Calculated properties

## SrAl2Si2 [P-3m1, trigonal]
r2SCAN meta-GGA results
volume: 23 Å³ per atom

## Li2Rh [Fm-3m, cubic]
r2SCAN meta-GGA results
volume: 16 Å³ per atom

## YMoO4 [P-1, triclinic]
r2SCAN meta-GGA results
volume: 13 Å³ per atom

## Ag5Au3Te4 [I4_1, tetragonal]
r²SCAN+rVV10 results
volume: 24 Å³ per atom